Calculated properties

crystal & space group & system & functional & remark & result \\
\hline
InCdYO$_{4}$ & R3m, No. 160 & neutral In vacancy defect, 28-atom simulation cell & RPBE & - & net spin moment of the cell 3 μB; largest spin moment on one atom 0.511 μB \\
SbNi$_{2}$AlO$_{6}$ & R3, No. 146 & neutral Ni vacancy defect (site 1 of 2), 40-atom simulation cell & GGA-PBEsol & - & net spin moment of the cell 0.000 μB; largest spin moment on one atom 1.517 μB \\
o-hafnium dioxide & Pca2$_{1}$, No. 29 & neutral Hf vacancy defect, 24-atom simulation cell & GGA-PBE & doubtful: the moment doesn't fit the electron count, so bands are partly filled on this k-mesh & net spin moment of the cell 2.701 μB; largest spin moment on one atom 0.495 μB \\
MgCu2-type dysprosium dialuminide & - & substitutional Hg impurity at the Al site, doped with 25% mercury & GGA-PBE & - & net spin moment of the cell 9.526 μB; largest spin moment on one atom 4.575 μB \\
Sn$_{4}$S$_{5}$Se$_{2}$Te & Cm, No. 8 & neutral S vacancy defect (site 4 of 4), 24-atom simulation cell & GGA-PBE & doubtful & net spin moment of the cell 0.104 μB; largest spin moment on one atom 0.016 μB \\
GeSi2N4 & Pm & neutral Si vacancy (site 1 of 4), 28-atom cell & GGA-PBEsol & - & net spin moment of the cell 4 μB \\
Ga$_{4}$Te$_{2}$SeS & P3m1, No. 156 & substitutional Sb impurity at the S site, site fraction 1/4 & PBE+D3(BJ) & doubtful & net spin moment of the cell 0.206 μB; largest spin moment on one atom 0.026 μB \\
MnCs$_{2}$S$_{2}$ & Ibam, No. 72 & substitutional P impurity at the S site, doped with 25% phosphorus & LDA & - & net spin moment of the cell 9 μB; largest spin moment on one atom 4.222 μB \\